First-principles data

## AlSiAs (space group P3m1)
r²SCAN results
magnetic moment per atom: 0.00 μB/atom

## BiMgSiS4 (space group P4/nnc)
r²SCAN results
magnetic moment per atom: 0.00 μB/atom

## PbNiO₂ (space group C2/c)
r2SCAN+U results
magnetic moment per atom: 0.00 μB/atom

## Rb₄CaP (space group P4/nmm)
r²SCAN results
magnetic moment per atom: 0.03 μB/atom